[r2SCAN+rVV10] C2H4 adsorption on the bare alpha-quartz SiO2(0001) slab capped by siloxane bridges, coverage 0.70 per nm², intact (remark: not checked against measurements): adsorption energy (negative if bound) = -0.18 eV